First-principles data

According to DFT (r2SCAN), orthorhombic intermetallic LaPdZn (Pnma) (+1% [001] uniaxial strain) has a DOS near E_F (about ±0.4 eV) of 0.622 states/eV per atom, an elastic strain energy of 0.103 meV/atom and a σ_uniaxial (tensile > 0) of 0.307 GPa.
According to DFT (r2SCAN), monoclinic cobalt tantalum nitride Co₂TaN₃ (C2/m) has a DOS near E_F (about ±0.4 eV) of 0.590 states/eV per atom.